DFT results

Crystal, Space group, System, Functional, Remark, Result
Li2ZnSi3, P3m1, -, DFT (PBEsol), -, density of states within about 0.2 eV of the Fermi level 0.198 states/eV per atom
vanadium diboride, -, "(112̄0)-oriented slab, thickness ≈ 8 Å", DFT (PBE), -, density of states within about 0.2 eV of the Fermi level 0.357 states/eV per atom
Sn₂Li₅, No. 166, -, SCAN, -, density of states within about 0.2 eV of the Fermi level 0.167 states/eV per atom
Ni2Cu3, C2/m, "(001) surface, 4.0 Å film", DFT (PBE), doubtful, density of states within about 0.2 eV of the Fermi level 1.538 states/eV per atom
NbRh, P4/mmm, "(110) surface, 8.0 Å film", optB88-vdW, -, density of states within about 0.2 eV of the Fermi level 1.180 states/eV per atom
lonsdaleite-type tin, -, "(0001) facet, H-capped slab of thickness 15.2 Å", revPBE+D3(BJ), doubtful, density of states within about 0.2 eV of the Fermi level 0.022 states/eV per atom
Ru₂TaTi, No. 225, -, DFT (PBEsol), doubtful, density of states within about 0.2 eV of the Fermi level 0.877 states/eV per atom
VTaH, No. 8, -, DFT (PBE), -, density of states within about 0.2 eV of the Fermi level 0.618 states/eV per atom; mean Fermi velocity 4.485 10⁵ m/s